Computed values

r2SCAN with a full core hole gives an O atom (of a hydroxyl; neighbours Zn at 1.90 Å (which has 4 O), In at 2.14 Å (5 O); H at 0.972 Å; 0.97 Å from the defect) at interstitial H (charge +1; as a hydroxyl; nearest metals Zn at 2.5 Å, In at 2.7 Å, Zn at 3.0 Å, Zn at 3.1 Å and Ga at 3.4 Å) in underdense amorphous InGaZnO4 of density 5.24 g/cm³ (remark: such values missed their lab check; a learned potential made the glass; includes a lasting rearrangement of the glass) a shift of the onset of the O K-edge absorption (relative to the same atom without the defect) of 1.71 eV and a shift of the centroid of the O K-edge absorption (relative to the same atom without the defect) of 0.72 eV.
r2SCAN with a full core hole predicts that an O atom (of a hydroxyl; neighbours Ga at 2.12 Å (which has 5 O), In at 2.19 Å (6 O), In at 2.29 Å (6 O); H at 0.986 Å; 0.99 Å from the defect) at interstitial H (charge +1; as a hydroxyl; nearest metals Ga at 2.7 Å, Ga at 2.7 Å, In at 2.8 Å, In at 2.8 Å and In at 3.0 Å) in a-InGaZnO (In:Ga:Zn = 4:1:1) (remark: such values missed their lab check; a learned potential made the glass) has a shift of the onset of the O K-edge absorption (relative to the same atom without the defect) of 1.57 eV and a shift of the centroid of the O K-edge absorption (relative to the same atom without the defect) of 1.17 eV.
r2SCAN with half a core hole predicts that the O atom (of those within 4 Å) whose 1s level changes most at an O vacancy (charge 0) in amorphous Ga-Zn-O with Ga:Zn = 5:1 (remark: such values missed their lab check; a learned potential made the glass; some sites include a lasting rearrangement of the glass) has a shift of the onset of the O K-edge absorption (relative to the same atom without the defect, highest of 32 sites) of 0.09 eV, a scatter (1σ) of the shift of the onset of the O K-edge absorption (over 32 sites) of 0.34 eV, a shift of the onset of the O K-edge absorption (relative to the same atom without the defect, mean over the 3 sites where it's bonded to 2 Ga) of -1.09 eV, a shift of the onset of the O K-edge absorption (relative to the same atom without the defect, mean over the 14 sites where it's bonded to 2 Ga and 1 Zn) of -0.46 eV, a shift of the onset of the O K-edge absorption (relative to the same atom without the defect, mean over the 7 sites where it's bonded to 3 Ga) of -0.43 eV and a shift of the onset of the O K-edge absorption (relative to the same atom without the defect, mean over the 3 sites where it's bonded to 3 Ga and 1 Zn) of -0.35 eV.
r2SCAN with half a core hole gives an O atom (neighbours In at 2.09 Å (which has 5 O), In at 2.15 Å (6 O), In at 2.18 Å (5 O), In at 2.31 Å (6 O); 2.48 Å from the defect) at an O vacancy (charge +2; the missing O was bonded to 4 In; nearest metals In at 2.1 Å, In at 2.3 Å, In at 2.5 Å, In at 2.6 Å and In at 3.3 Å) in amorphous In-Zn oxide (In:Zn = 2:1) (remark: such values missed their lab check; a learned potential made the glass) a shift of the onset of the O K-edge absorption (relative to the same atom without the defect) of -0.36 eV and a shift of the centroid of the O K-edge absorption (relative to the same atom without the defect) of -0.21 eV.